Q: What does a collision-limit estimate on ωB97M-V//PBE0-D3(BJ) give for the gas-phase reaction Si(NMe2)3(OEt) → Si(NMe2)2(OEt) + NMe2 (remark: not checked against measurements)?
A: The log10 k_∞ (s⁻¹), upper bound, 200 °C is -26.5, the log10 k_∞ (s⁻¹), upper bound, 300 °C is -18.3 and the log10 k_∞ (s⁻¹), upper bound, 400 °C is -12.5.

Q: What does r2SCAN+rVV10//rev-vdW-DF2 give for the step BF* + H* → HF* + B* on the (0001) facet of Ru (remark: not checked against measurements)?
A: The reaction energy E_rxn, non-interacting separate adsorbates is 2.14 eV.

Task: estimate the ωB97M-V//r2SCAN+rVV10 result for bis(cyclopentadienyl)ruthenium adsorbed on a full inhibitor layer of (dimethylamino)trimethylsilane (bound by SiMe3(NMe2) + H* → SiC3H9* + C2H7N; 2.8 per nm²), less one molecule per cell, on a-SiO2 slab with 4.1 surface OH per nm² (1.45 nm² cell) (remark: not checked against measurements; one patch of a glass that a learned potential made; the slab has a lower form).
Answer: non-dissociative adsorption energy (negative if bound) -0.77 eV

Q: What does HSE06-D3//r2SCAN+rVV10 give for acetic acid adsorbed on hydroxylated monoclinic HfO2(001), with 7.6 bridging OH per nm² (coverage 0.95 per nm², intact) (remark: not checked against measurements; at best metastable, as a reacted form is lower in r2SCAN+rVV10)?
A: The E_ad (negative values indicate attraction to the surface) is -1.29 eV.

Task: estimate the DD-PBE0 + transition-state theory with r2SCAN prefactors result for O-vacancy defect in a-In-Ga-Zn-O of metal composition In:Ga:Zn = 10:1:1 (atomic) (177-atom sample no. 7) (remark: a learned potential made the glass; not checked against measurements; the highest saddle's energy is only estimated; corrected for the glass's own relaxation).
Answer: activation energy for defect diffusion (charge +2, 100–400 °C) 1.12 eV and log10 of the pre-exponential factor of the diffusion coefficient in cm²/s, q = +2, from 100 to 400 °C -2.5

Q: What does r2SCAN+rVV10 give for the reaction C6H6O3P* + H* → PhPO3H2 at a full inhibitor layer of phenylphosphonic acid (bound by PhPO3H2 + OH* → PC6H6O3* + H2O; 3.6 per nm²) on amorphous Al2O3 with 7.2 OH per nm² (1.11 nm² cell) (remark: one patch of a glass that a learned potential made; the saddle may be that of another motion; the slab has a lower form)?
A: The net Bader charge of the reacting H atom at the TS is 0.68 e.

Task: estimate the PBEsol on HSE06 geometries result for substitutional Te (Te_Si) in diamond cubic Si (charge +1, spin 1/2, about Td symmetry, nucleus: Si with 4 Si at 2.36 Å, 4.49 Å from the atom with the most spin, mean of 6 alike) (remark: probably depends on the cell's size; sensitive to the k-mesh; the isotropic part lacks core polarization).
Answer: A_iso(²⁹Si) -16.4 MHz and ²⁹Si dipolar hyperfine coupling T (A∥ = a_iso + 2T) 0.07 MHz

Q: What does transition-state theory on rev-vdW-DF2//r2SCAN+rVV10 (no better than guessing on published processes) give for the initial uptake of (benzene)(1,3-cyclohexadiene)ruthenium after the inhibitor acetic acid (100 Pa; a layer with a one-molecule gap in each cell wherever it stays) on bare TiN(100) versus amorphous Si3N4 with 4.3 NH2 and 4.3 NH per nm² (precursor at 10 Pa) (remark: this method missed its lab check on sticking probabilities; first steps on ideal surfaces, not a film's selectivity; one patch of a glass that a learned potential made; the limits are for a further step that takes 1 s or no time; the slab has a lower form; this approach missed its lab check on selectivity; uptake on Si3N4 may be too low; uptake on TiN(100) is rough)?
A: The lower-bound estimate of the decadic logarithm of the uptake-rate ratio of TiN(100) to Si3N4 at 150 °C is 10.7, the lower-bound estimate of the decadic logarithm of the uptake-rate ratio of TiN(100) to Si3N4 at 250 °C is 6.4, the lower-bound estimate of the decadic logarithm of the uptake-rate ratio of TiN(100) to Si3N4 at 350 °C is 3.4, the upper limit of lg(R_TiN(100)/R_Si3N4) at T = 150 °C is 21.5, the upper limit of lg(R_TiN(100)/R_Si3N4) at T = 250 °C is 20.2 and the upper limit of lg(R_TiN(100)/R_Si3N4) at T = 350 °C is 17.6.

Q: What does HSE06 on r2SCAN geometries give for an O atom (bonded to 3 In at 2.05 to 2.17 Å) in a-InGaZnO4 (cooling rate 3 K/ps) (defect-free, quenched sample 1) (remark: such values missed their lab check; a learned potential made the glass)?
A: The oxygen-17 quadrupolar coupling C_Q is 5.03 MHz.

Task: estimate the r2SCAN+rVV10//rev-vdW-DF2 result for Co3Si (P6_3/mmc) (remark: not checked against measurements).
Answer: Gibbs energy of formation, harmonic approximation, 200 °C -0.171 eV per atom, Gibbs energy of formation, harmonic approximation, 300 °C -0.170 eV per atom and Gibbs energy of formation, harmonic approximation, 400 °C -0.170 eV per atom

Task: estimate the PBE0-D3(BJ)//ωB97X-D3(BJ) result for the gas-phase dissociative ionization e⁻ + HfCl3(Me-amd) → HfCl3 + Me-amd⁺ (rearranged) + 2 e⁻ (Me-amd: N,N'-dimethylacetamidinato) (remark: not checked against measurements).
Answer: thermochemical threshold at 0 K 13.25 eV

Q: What does HSE06 on r2SCAN geometries give for an In atom (neighbours O at 2.10, 2.10, 2.12, 2.21 and 2.27 Å; nearest metal Zn at 3.26 Å; 2.6 Å from the defect) at an O vacancy (charge +1; the missing O was bonded to 2 In and 2 Zn; nearest metals In at 1.8 Å, Zn at 2.3 Å, In at 2.6 Å, Zn at 3.2 Å and Zn at 3.3 Å) in amorphous In-Zn oxide (In:Zn = 1:3) (remark: a learned potential made the glass; it may ionize in a larger cell; this form is never the stable one in HSE06)?
A: The N_s↑ − N_s↓ in the atom's PAW sphere is 0.004 electrons, the p spin population ρ_p inside the atom's PAW sphere is 0.003 electrons and the d spin density integrated over the atom's PAW sphere is 0.004 electrons.

Q: What does r2SCAN+rVV10 give for Hf0.25Zr0.75O2:Ce (Pca2₁, Ce on 3.12% of cation sites) (stress-free, one quasi-random Zr24Hf7CeO64 cell)?
A: The volumetric mass density is 7.035 g cm⁻³ and the effective polar phonon frequency is 304 1/cm.

Q: What does DFT (PBEsol) give for Al0.75Sc0.25N (wurtzite), Y content 16.7% of cation sites ((0001) film at -2% biaxial strain, one quasi-random Al28Sc12Y8N48 cell) (remark: the same calculation in r2SCAN+rVV10 missed its lab check)?
A: The electromechanical coupling coefficient k_t² is 15.0 %.

Task: estimate the r2SCAN on HSE06 geometries result for a Si-site vacancy complexed with a H interstitial (V_Si–H_i) in zinc-blende SiGe (an ordered alloy, charge 0, spin 1/2, about Cs symmetry, nucleus: Si with 4 Ge at 2.40 Å, 6.05 Å from the atom with the most spin).
Answer: spin density integrated over the atom's Voronoi cell 0.017 electrons

Task: estimate the rev-vdW-DF2 result for a parallel bilayer of PtS2 sliding from AbC AbC to AbC BcA stacking (sites lettered from the bottom, anions in capitals) (remark: not checked against measurements).
Answer: lattice constant set equal to that of the freestanding monolayer 3.547 angstrom

Task: estimate the PBEsol + Boltzmann transport with a constant mean free path result for ε-NiIn (P6/mmm) (r2SCAN structure) (remark: the same calculation in r2SCAN missed its lab check; so anisotropic that a polycrystal's value can lie far from the mean).
Answer: 295 K ordinary Hall coeff. (low field, B along a, − for electrons, + for holes) 1.21 ×10⁻¹⁰ m³/C, normal Hall coefficient at 295 K in a weak magnetic field parallel to c (negative for n-type conduction) -12.8 ×10⁻¹⁰ m³/C and directional mean of the ordinary Hall coefficient for ω_cτ ≪ 1 at 295 K (R_H < 0 for electrons) -3.48 ×10⁻¹⁰ m³/C

Q: What does r2SCAN+rVV10//rev-vdW-DF2 give for the decomposition of surface-bound MoOBr to surface-bound MoO and bromine adatom on Mo(321) (remark: this method puts whole depositions too far uphill)?
A: The reaction energy E_rxn, non-interacting separate adsorbates is -0.39 eV.

Q: What does PBEsol on r2SCAN+rVV10 geometries give for an unsupported (001) nanosheet comprising 6 cationic layers of orthorhombic Pca21-Hf0.5Zr0.5O2 (polar axis c, Hf and Zr in alternate planes, with 3 H2O taken up on each face per 26 Å² cell, faces named by its polarization as cut) (remark: not checked against measurements; the film left that phase as it relaxed, and what it became depends on the search; some molecules are loosely bound and turn easily; sensitive to the arrangement of H)?
A: The vacuum level (VL) offset of the +P face with respect to the −P face is 0.29 eV.

Q: What does PBE0-D3(BJ)//ωB97X-D3(BJ) give for the gas-phase reaction Al(CH3CH(CH3)O)(CH3)2 + SiH(OSiH3)3 → Al(Si(OSiH3)3)(CH3)2 + CH3CH(CH3)OH (second reactant: a molecular model of a hydride; surface modeled: silica) (remark: not checked against measurements; another of the model's groups binds in the highest saddle, which may lie too low)?
A: The 298 K enthalpy of the transition structure for elementary step 2 of 2 on the singlet PES relative to infinitely separated reactants is 98.3 kJ/mol.

Task: estimate the ωB97X-D3(BJ) result for the reactant complex of the gas-phase protolysis MoO2Br2 + HN(CH3)2 → MoO2(N(CH3)2)Br + HBr (singlet).
Answer: hydrogen–bromine distance for the bond that the reaction forms 2.68 angstrom and H–Br Mayer BO (bond made in the reaction) 0.00

Q: What does transition-state theory on r2SCAN+rVV10 give for bis(ethylcyclopentadienyl)ruthenium adsorbed on a-Ta2O5 slab with 4.7 surface OH per nm² (1.27 nm² cell) (remark: not checked against measurements; one patch of a glass that a learned potential made; the slab has a lower form)?
A: The Arrhenius parameter E_a of molecular desorption at 250 °C is 1.29 eV, the log10 of the frequency factor for molecular desorption in s⁻¹ at 250 °C is 17.7, the decadic logarithm of the molecular desorption rate constant in s⁻¹ at 150 °C is 2.4, the decadic logarithm of the molecular desorption rate constant in s⁻¹ at 250 °C is 5.3, the decadic logarithm of the molecular desorption rate constant in s⁻¹ at 350 °C is 7.3 and the decadic logarithm of the molecular desorption rate constant in s⁻¹ at 450 °C is 8.7.

Q: What does CCSD(T)//ωB97X-D3(BJ) give for the gas-phase ion-pair formation e⁻ + PtO → Pt⁺ + O⁻ + e⁻ (remark: not checked against measurements; some of this molecule's thresholds have a large triples correction; includes a large, rough spin-orbit shift)?
A: The thermochemical threshold at 0 K is 11.50 eV.

Q: What does r2SCAN+rVV10 give for Hf0.5Zr0.5O2 (polar orthorhombic, No. 29) doped with Lu and Ta on 3.12% and 3.12% of the cation sites respectively (stress-free, one quasi-random Hf15Zr15LuTaO64 cell, uniform polarization reversal through the tetragonal structure) (remark: this method missed its lab check; real films switch at far lower fields)?
A: The intrinsic coercive field for forward switching, from the steepest slope of the energy path is 14.4 MV/cm and the intrinsic coercive field for backward switching, from the steepest slope of the energy path is 14.5 MV/cm.